crystal, system, functional, remark, closest-contact distance between adsorbate F and surface Ga atoms not bonded to each other [Å], largest Δr(S–F) upon adsorption [Å]
SF₆ on clean GaAs(110), "not dissociated, surface concentration 0.74E14 cm-2", r2SCAN+rVV10, "at best metastable, as a reacted form is lower in r2SCAN+rVV10", 2.75, 0.020